Simulation summary

Mg2TaN3 (#15), under uniaxial strain of -0.75% in the [010] direction / mBEEF / mh* (harmonic average over directions) 0.606 m_e / E(ε) − E(0) 0.331 meV atom⁻¹ / σ_uniaxial (tensile > 0) -0.931 GPa
wurtzite LiBr, P = 1.5 GPa / PBEsol / mh* (harmonic average over directions) 0.971 m_e